| Compound | System | Method | Remark | C_Q(¹⁷O) [MHz] |
|---|---|---|---|---|
| amorphous-phase InGaZnO4 | O atom (bonded to 1 Ga and 2 Zn; 3.56 Å from the defect) at an O vacancy (charge +2; the missing O was bonded to 2 In and 1 Zn; nearest metals In at 2.0 Å, In at 2.1 Å, Zn at 2.8 Å, Zn at 3.5 Å and Ga at 3.6 Å) | LAK on r²SCAN geometries | such values missed their lab check; a learned potential made the glass; includes a lasting rearrangement of the glass | -3.47 |